Computed values

## anatase titanium dioxide [I4₁/amd], nearest-neighbor Hᵢ–V_O pair, in its lowest form at each charge
HSE06 results
remark: the pair may not be bound; not checked against measurements
min eig(Pij), elastic dipole tensor, q = +3, EF − E_VBM = 0 (positive for expansion): 9.6 eV
intermediate principal component of the defect elastic dipole in charge state +3, Fermi energy at the valence-band maximum, positive for a defect that expands the host: 14.8 eV
maximum eigenvalue of the elastic dipole tensor Pij for q = +3 and EF = E_VBM (positive = expansive): 20.6 eV

## wurtzite AlN [P63mc], As on Al's site, in its lowest form at each charge
HSE06 results
remark: not checked against measurements
minimum principal component of the elastic dipole tensor for q = 0 (positive = expansive): 5.2 eV
P2 (q = 0), elastic dipole tensor eigenvalue with P1 ≤ P2 ≤ P3 (positive for expansion): 5.2 eV
P1 in the 0 charge state (elastic dipole principal values ordered P1 ≥ P2 ≥ P3, positive for dilatation of the crystal): 16.6 eV

## cubic boron nitride, nearest-neighbor V_B–C_B pair, in its lowest form at each charge
r2SCAN results
remark: not checked against measurements
min eig(Pij), elastic dipole tensor, q = -1, EF − E_VBM = 0 (positive for expansion): -5.4 eV
intermediate principal component of the defect elastic dipole in charge state -1, Fermi energy at the valence-band maximum, positive for a defect that expands the host: 3.0 eV
maximum eigenvalue of the elastic dipole tensor Pij for q = -1 and EF = E_VBM (positive = expansive): 4.8 eV

## ZB gallium arsenide, nearest-neighbor V_Ga–O_As pair, in its lowest form at each charge
HSE06 results
min eig(Pij), elastic dipole tensor, q = -1, EF − E_VBM = 0 (positive for expansion): -20.2 eV
intermediate principal component of the defect elastic dipole in charge state -1, Fermi energy at the valence-band maximum, positive for a defect that expands the host: -15.1 eV
maximum eigenvalue of the elastic dipole tensor Pij for q = -1 and EF = E_VBM (positive = expansive): -5.0 eV

## monoclinic hafnia [P2₁/c], nearest-neighbor Oᵢ–Oᵢ pair, in its lowest form at each charge
r2SCAN results
remark: the supercell may bias an open shell's anisotropy; not checked against measurements
min eig(Pij), elastic dipole tensor, q = +1, EF − E_VBM = 0 (positive for expansion): 6.6 eV
intermediate principal component of the defect elastic dipole in charge state +1, Fermi energy at the valence-band maximum, positive for a defect that expands the host: 14.5 eV
maximum eigenvalue of the elastic dipole tensor Pij for q = +1 and EF = E_VBM (positive = expansive): 15.9 eV

## theta-aluminum oxide, Liᵢ defect, in the lowest form on its migration path
r2SCAN results
remark: not checked against measurements
min eig(Pij), elastic dipole tensor, q = +1, EF − E_VBM = 0 (positive for expansion): 0.5 eV
intermediate principal component of the defect elastic dipole in charge state +1, Fermi energy at the valence-band maximum, positive for a defect that expands the host: 6.8 eV
maximum eigenvalue of the elastic dipole tensor Pij for q = +1 and EF = E_VBM (positive = expansive): 13.3 eV

## sinoite (disilicon dinitride oxide), Liᵢ defect, in the lowest form on its migration path
PBEsol results
remark: not checked against measurements
min eig(Pij), elastic dipole tensor, q = +1, EF − E_VBM = 0 (positive for expansion): -7.0 eV
intermediate principal component of the defect elastic dipole in charge state +1, Fermi energy at the valence-band maximum, positive for a defect that expands the host: -6.7 eV
maximum eigenvalue of the elastic dipole tensor Pij for q = +1 and EF = E_VBM (positive = expansive): -5.8 eV

## cubic yttria [Ia3̄], Cl_O defect, in its lowest form at each charge
DD-r²SCAN results
remark: the supercell may bias an open shell's anisotropy; not checked against measurements
min eig(Pij), elastic dipole tensor, q = -1, EF − E_VBM = 0 (positive for expansion): 11.4 eV
intermediate principal component of the defect elastic dipole in charge state -1, Fermi energy at the valence-band maximum, positive for a defect that expands the host: 15.1 eV
maximum eigenvalue of the elastic dipole tensor Pij for q = -1 and EF = E_VBM (positive = expansive): 22.2 eV

## rutile germania [P4₂/mnm], nearest-neighbor F_O–As_Ge pair, in its lowest form at each charge
DD-r²SCAN results
remark: the pair may not be bound; not checked against measurements
min eig(Pij), elastic dipole tensor, q = +2, EF − E_VBM = 0 (positive for expansion): 0.7 eV
intermediate principal component of the defect elastic dipole in charge state +2, Fermi energy at the valence-band maximum, positive for a defect that expands the host: 1.1 eV
maximum eigenvalue of the elastic dipole tensor Pij for q = +2 and EF = E_VBM (positive = expansive): 7.9 eV

## monoclinic IGZO (InGaZnO₄) [P2/m], nearest-neighbor V_In–Ga_Zn pair, with its cations ordered, in its lowest form at each charge
DD-r²SCAN results
remark: the supercell may bias an open shell's anisotropy; not checked against measurements
min eig(Pij), elastic dipole tensor, q = -1, EF − E_VBM = 0 (positive for expansion): -4.7 eV
intermediate principal component of the defect elastic dipole in charge state -1, Fermi energy at the valence-band maximum, positive for a defect that expands the host: -0.7 eV
maximum eigenvalue of the elastic dipole tensor Pij for q = -1 and EF = E_VBM (positive = expansive): 2.5 eV

## L12 scandium trialuminide [Pm3̄m], Cu_Al defect
RPBE results
remark: not checked against measurements
P_min, lowest principal value of the elastic dipole tensor Pij (P > 0 for expansion): -2.5 eV
intermediate eigenvalue of the elastic dipole tensor (positive for lattice expansion): -1.4 eV
elastic dipole tensor, max. principal value (> 0 for expansion): -1.4 eV

## zinc-blende GaP [F-43m], Si on Ga's site next to a vacancy of P, in its lowest form at each charge
DD-r²SCAN results
remark: the pair may not be bound; not checked against measurements
min eig(Pij), elastic dipole tensor, q = +2, EF − E_VBM = 0 (positive for expansion): 0.6 eV
intermediate principal component of the defect elastic dipole in charge state +2, Fermi energy at the valence-band maximum, positive for a defect that expands the host: 0.6 eV
maximum eigenvalue of the elastic dipole tensor Pij for q = +2 and EF = E_VBM (positive = expansive): 1.5 eV

## baddeleyite (zirconium dioxide), Co_Zr defect, in its lowest form at each charge
DD-r²SCAN results
remark: the supercell may bias an open shell's anisotropy; not checked against measurements
min eig(Pij), elastic dipole tensor, q = -1, EF − E_VBM = 0 (positive for expansion): -8.5 eV
intermediate principal component of the defect elastic dipole in charge state -1, Fermi energy at the valence-band maximum, positive for a defect that expands the host: -2.4 eV
maximum eigenvalue of the elastic dipole tensor Pij for q = -1 and EF = E_VBM (positive = expansive): -0.5 eV

## rhombohedral LAO [R3̄c], V_O defect, in its lowest form at each charge
HSE06 results
remark: rough, as the host's stress is far from linear; the supercell may bias an open shell's anisotropy; not checked against measurements
min eig(Pij), elastic dipole tensor, q = +1, EF − E_VBM = 0 (positive for expansion): -3.3 eV
intermediate principal component of the defect elastic dipole in charge state +1, Fermi energy at the valence-band maximum, positive for a defect that expands the host: 0.3 eV
maximum eigenvalue of the elastic dipole tensor Pij for q = +1 and EF = E_VBM (positive = expansive): 0.6 eV

## B1 magnesium oxide, nearest-neighbor Hᵢ–Hᵢ pair, in its lowest form at each charge
DD-r²SCAN results
remark: the pair may not be bound; not checked against measurements
min eig(Pij), elastic dipole tensor, q = -2, EF − E_VBM = 0 (positive for expansion): 21.7 eV
intermediate principal component of the defect elastic dipole in charge state -2, Fermi energy at the valence-band maximum, positive for a defect that expands the host: 27.8 eV
maximum eigenvalue of the elastic dipole tensor Pij for q = -2 and EF = E_VBM (positive = expansive): 28.4 eV

## hafnon (hafnium silicate), nearest-neighbor V_O–V_O pair, in its lowest form at each charge
HSE06 results
remark: the supercell may bias an open shell's anisotropy; not checked against measurements
min eig(Pij), elastic dipole tensor, q = +1, EF − E_VBM = 0 (positive for expansion): -10.3 eV
intermediate principal component of the defect elastic dipole in charge state +1, Fermi energy at the valence-band maximum, positive for a defect that expands the host: -5.8 eV
maximum eigenvalue of the elastic dipole tensor Pij for q = +1 and EF = E_VBM (positive = expansive): 0.5 eV

## diamond cubic silicon [Fd3̄m], Mo_Si defect, in its lowest form at each charge
HSE06 results
min eig(Pij), elastic dipole tensor, q = -1, EF − E_VBM = 0 (positive for expansion): 2.0 eV
intermediate principal component of the defect elastic dipole in charge state -1, Fermi energy at the valence-band maximum, positive for a defect that expands the host: 2.0 eV
maximum eigenvalue of the elastic dipole tensor Pij for q = -1 and EF = E_VBM (positive = expansive): 4.1 eV

## 4H-silicon carbide, nearest-neighbor O_C–C_Si pair, in its lowest form at each charge
DD-r²SCAN results
remark: not checked against measurements
min eig(Pij), elastic dipole tensor, q = +1, EF − E_VBM = 0 (positive for expansion): -23.2 eV
intermediate principal component of the defect elastic dipole in charge state +1, Fermi energy at the valence-band maximum, positive for a defect that expands the host: -17.3 eV
maximum eigenvalue of the elastic dipole tensor Pij for q = +1 and EF = E_VBM (positive = expansive): 5.5 eV

## wurtzite beryllium oxide [P6₃mc], nearest-neighbor V_O–V_Be pair, in its lowest form at each charge
DD-r²SCAN results
remark: not checked against measurements
minimum principal component of the elastic dipole tensor for q = 0 (positive = expansive): 4.6 eV
P2 (q = 0), elastic dipole tensor eigenvalue with P1 ≤ P2 ≤ P3 (positive for expansion): 8.1 eV
P1 in the 0 charge state (elastic dipole principal values ordered P1 ≥ P2 ≥ P3, positive for dilatation of the crystal): 9.5 eV

## A-type lanthana, Si_La defect, in its lowest form at each charge
DD-r²SCAN results
remark: not checked against measurements
min eig(Pij), elastic dipole tensor, q = +1, EF − E_VBM = 0 (positive for expansion): -11.7 eV
intermediate principal component of the defect elastic dipole in charge state +1, Fermi energy at the valence-band maximum, positive for a defect that expands the host: -11.7 eV
maximum eigenvalue of the elastic dipole tensor Pij for q = +1 and EF = E_VBM (positive = expansive): 3.9 eV

## beta-Ga2O3 [C2/m], interstitial H, in its lowest form at each charge
DD-r²SCAN results
remark: not checked against measurements
min eig(Pij), elastic dipole tensor, q = +1, EF − E_VBM = 0 (positive for expansion): 2.1 eV
intermediate principal component of the defect elastic dipole in charge state +1, Fermi energy at the valence-band maximum, positive for a defect that expands the host: 3.1 eV
maximum eigenvalue of the elastic dipole tensor Pij for q = +1 and EF = E_VBM (positive = expansive): 4.8 eV

## low quartz (silica), Pb_Si defect, in its lowest form at each charge
HSE06 results
remark: a doubtful state; not checked against measurements
min eig(Pij), elastic dipole tensor, q = -2, EF − E_VBM = 0 (positive for expansion): -0.3 eV
intermediate principal component of the defect elastic dipole in charge state -2, Fermi energy at the valence-band maximum, positive for a defect that expands the host: 4.2 eV
maximum eigenvalue of the elastic dipole tensor Pij for q = -2 and EF = E_VBM (positive = expansive): 12.7 eV

## zinc-blende Si₀.₅Ge₀.₅, Ru_Si defect, an ordered alloy, in its lowest form at each charge
HSE06 results
remark: the same atoms are lower as another defect; not checked against measurements
min eig(Pij), elastic dipole tensor, q = -1, EF − E_VBM = 0 (positive for expansion): -3.0 eV
intermediate principal component of the defect elastic dipole in charge state -1, Fermi energy at the valence-band maximum, positive for a defect that expands the host: -2.4 eV
maximum eigenvalue of the elastic dipole tensor Pij for q = -1 and EF = E_VBM (positive = expansive): 5.0 eV

## wurtzite gallium nitride [P6₃mc], Wᵢ defect, in its lowest form at each charge
DD-r²SCAN results
remark: not checked against measurements
min eig(Pij), elastic dipole tensor, q = +2, EF − E_VBM = 0 (positive for expansion): 22.1 eV
intermediate principal component of the defect elastic dipole in charge state +2, Fermi energy at the valence-band maximum, positive for a defect that expands the host: 27.3 eV
maximum eigenvalue of the elastic dipole tensor Pij for q = +2 and EF = E_VBM (positive = expansive): 39.0 eV